Simulation summary

1. amorphous In-Zn oxide (In:Zn = 5:1), O atom (neighbours In at 2.04 Å (which has 5 O), In at 2.07 Å (3 O), In at 2.13 Å (5 O); 2.86 Å from the defect) at an O vacancy (charge +1; the missing O was bonded to 1 In and 2 Zn; nearest metals In at 1.7 Å, Zn at 2.1 Å, Zn at 2.7 Å, In at 3.6 Å and In at 3.6 Å): LAK on r2SCAN geometries (remark: not checked against measurements; a learned potential made the glass; this form is never the stable one in HSE06) isotropic ¹⁷O hyperfine coupling -41.4 MHz, principal ¹⁷O hyperfine value (smallest in size) -31.5 MHz, principal ¹⁷O hyperfine value (middle in size) -31.9 MHz, principal ¹⁷O hyperfine value (largest in size) -60.9 MHz